{"formula": "t-phase ZrO2 (P42/nmc) anion-doped with S on 1.56% of the anion sublattice", "case": "fully relaxed Zr32O63S supercell", "xc": "r²SCAN+rVV10", "remark": "the tetragonal cell is distorted, and is tetragonal only on average", "mean BEC of Zr [e]": 5.42, "mean BEC of O [e]": -2.72, "mean BEC of S [e]": -2.00}